Simulation summary

1. Mn2VSi in F-43m: GGA-PBEsol (remark: doubtful) ρ_calc 6.876 g/cc, mean distance to the closest neighbouring atom 2.456 Å, mean bond length at the Mn site for 8-fold coordination 2.456 Å, mean bond length at the V site for 8-fold coordination 2.456 Å